Calculated properties

compound & symmetry & case & method & remark & result \\
\hline
Ca3SbN & Pm-3m & temperature: 300 & PET-OMAD, anharmonic (SCPH), on a structure that the potential relaxed and DFT didn't & - & minimum static SCPH frequency in the supercell at 300 K with a machine-learning interatomic potential 57 1/cm; SCPH static frequency of the lowest cell-doubling phonon at 300 K with an MLIP 72 1/cm; static frequency of the lowest Γ-point optical phonon, if polar, at 300 K from SCPH with a machine-learned potential 115 1/cm; anharmonicity measure σ including zero-point motion at 300 K from SCPH with a machine-learned potential 0.20; vibrational contribution to the free energy at 300 K by SCPH with a machine-learned force field (MLFF) -9.4 meV atom⁻¹; onset temperature of phonon stability (SCPH, ML potential) 0.0 K \\
In4SnS8 & R3m & temperature: 300, doping: 20 & r²SCAN with spin-orbit coupling & - & n-type conductivity mass at 300 K and a doping level of 10²⁰ cm⁻³ 0.28 m_e; peak thermoelectric power factor (PF) for electrons at 300 K with a constant relaxation time of 10 fs 1.6 μW/(cm K²); maximum n-type power factor along the best axis at 300 K (τ = 10 fs) 1.8 μW/(cm K²); inertial (conductivity) effective mass at 300 K with 10²⁰ holes/cm³ 2.50 m_e; (S²σ)_max for hole doping (CRTA, τ = 10 fs, T = 300 K) 23.2 μW/(cm K²); maximum p-type power factor along the best axis at 300 K (τ = 10 fs) 28.9 μW/(cm K²) \\
NpH3CPO5 & P-1 & - & HSE06 hybrid DFT & - & computed E_gap 3.7 eV \\
SrSn3 & R-3m & - & r2SCAN meta-GGA & - & shear modulus of elasticity 14 GPa; E-modulus 36 GPa \\
Y4BeS2 & Cmcm & - & r2SCAN meta-GGA & - & volume 24 Å³ per atom \\
NbBe3 & R-3m & (0001) surface & r2SCAN meta-GGA & - & r2SCAN energy change on adsorption of H2 without dissociation -0.34 eV \\
Ag4In & Pnma & - & r2SCAN meta-GGA & - & bulk elastic modulus 95 GPa \\
hcp Fe & - & oxygen interstitial defect & r2SCAN meta-GGA & - & binding energy (BE) of one additional O atom 3.01 eV; volume change on inserting one O atom 9.1 Å3; M_tot(host cell + one O atom) − M_tot(host cell) 0.75 μ_B \\
Ba3ZnO4 & C2/c & no spin & r²SCAN+rVV10 & - & computed E_gap 2.2 eV \\
Cu3SiSe4 & I-42m & - & r2SCAN meta-GGA & - & shear modulus of elasticity 26 GPa; E-modulus 71 GPa \\
FeCo4Ga3 & P4/mmm & (001) facet & r2SCAN meta-GGA & - & r²SCAN adsorption energy of O -1.03 eV; r²SCAN adsorption energy of N -1.35 eV; nitrogen adsorption energy minus oxygen adsorption energy with the r2SCAN meta-GGA functional -0.323 eV \\
Pt32Be & Pm-3m & no spin & r2SCAN meta-GGA & - & volume 15 Å³ per atom \\
Ag2MgSiTe4 & I-42m & - & r²SCAN+rVV10 & with most of the surface rearranged & particle elongation (Gibbs–Wulff construction) 1; flatness of the Wulff construction 1.238; Wulff-averaged surface energy 0.40 J/m²; formation energy E_f of 5 nm NPs -0.193 eV atom⁻¹; Wulff shape sphericity Ψ 0.91 \\
Zr2GaN & P63/mmc & - & r²SCANh & - & volume 16 Å³ per atom \\
UWC2 & Pnma & - & r²SCAN+rVV10 & - & bulk elastic modulus 266 GPa \\
Mg6Cu2In & Immm & - & DFT-LDA & - & net magnetic moment μ 0.0 μ_B/atom \\
Cu2ZnSnS4 & I-4 & - & r2SCAN meta-GGA & - & shear modulus of elasticity 32 GPa; E-modulus 85 GPa \\
Pt6Cu5In & P2/m & - & r2SCAN meta-GGA & - & volume 14 Å³ per atom \\
perovskite LaNiO3 & R-3c & (01-12) facet, slab: large & r2SCAN meta-GGA & - & H2O adsorption energy using the regularized-restored SCAN (r²SCAN) functional -0.94 eV; NH3 adsorption energy using the regularized-restored SCAN (r²SCAN) functional -1.42 eV; ΔEad(H2O) − ΔEad(NH3) from DFT with r²SCAN 0.486 eV \\
LiAgMgI4 & I-4 & (001) facet & r2SCAN meta-GGA & may be polar & specific surface energy 0.2 J/m² \\
Ba3W2O9 & R-3c & - & G0W0 with the Bethe-Salpeter equation (from r²SCAN) & - & computed G0W0+BSE optical gap 4.35 eV; lowest direct excitonic transition energy from G₀W₀ and the Bethe–Salpeter equation 4.40 eV; computed excitonic binding energy entering the optical bandgap 1.29 eV \\
La8YbHf15Ir16 & P-4m2 & - & r2SCAN meta-GGA & - & net magnetic moment μ 0.0 μ_B/atom \\
Sr2TaO3N & Immm & - & r²SCAN+rVV10 & - & bulk elastic modulus 152 GPa \\
AsO2 & Pnma & - & r²SCAN+rVV10 & - & ρ 4.42 g cm⁻³; energy relative to the most stable decomposition products -6 meV atom⁻¹; cohesion energy 4.20 eV atom⁻¹ \\